Simulation summary

r2SCAN+rVV10 run on tetragonal PbTiO3(100)/orthorhombic FeP2(101) junction finished: interface separation energy = 1.75 J/m², shortest interatomic distance across the interface = 1.68 Å, interface dipole potential step ΔV = -0.70 eV
r2SCAN run on crystalline PdV/a-ZrO2 interface, with 2 interfacial O atoms per nm² (remark: a learned potential made the glass; this method failed its lab check) finished: effective metal work function = 4.195 eV